First-principles data

1. CuZnAuF6 (space group C2/c): DFT-r2SCAN electron density of states mass 8.6 m_e, effective density of conduction states at 300 K 6.3e+20 per cm³, distance to the next conduction band of its spin 0.00 eV, hole mass 43 m_e, hole density of states mass 18 m_e, effective density of valence states at 300 K 2e+21 per cm³
2. Ba<sub>2</sub>MgB<sub>2</sub>S<sub>6</sub> (space group C2/m, No. 12): DFT-r2SCAN electron density of states mass 1.3 m_e, effective density of conduction states at 300 K 3.9e+19 per cm³, distance to the next conduction band 0.79 eV, hole mass 0.87 m_e, hole density of states mass 2.5 m_e, effective density of valence states at 300 K 1e+20 per cm³